DFT results

ScGaAl2N4 (Pm)
functional: r2SCAN meta-GGA
average distance d_avg from Al to the 4 nearest atoms: 1.902 Å

Fe3Ge2 (R-3m)
functional: MACE-MPA-0 (machine-learned potential)
E_form: -0.10 eV/atom

(110)-oriented NbZr2HfN4 surface (P4/mmm, No. 123), film 11.2 angstroms in thickness
functional: HSE06 hybrid DFT
density of electronic states g(E) within roughly 0.2 eV on either side of the Fermi level: 0.275 states/eV per atom

AgNbS3 (Cmcm)
functional: r2SCAN meta-GGA
density of electronic states g(E) within roughly 0.4 eV on either side of the Fermi level: 0.066 states/eV per atom